First-principles data

| Formula | Space group | Case | Theory | Result |
|---|---|---|---|---|
| orthorhombic IrMoSi | Pnma | Ga_Si center, 1 out of 8 | r2SCAN meta-GGA | density of states N(E) averaged over approximately E_F ± 0.4 eV 0.648 states/eV per atom |
| monoclinic BiAlCdTe | Cm | - | DFT (PBEsol) | average volume per atom 33 Å^3/atom |
| Nb4SiC2 | Cmcm | In substituting for Si, 1 in 6 | r2SCAN+SOC | density of states N(E) averaged over approximately E_F ± 0.4 eV 0.391 states/eV per atom |
| rhombohedral CuAgCo2 | R-3m | - | r2SCAN meta-GGA | theoretical bandgap energy 0.0 eV |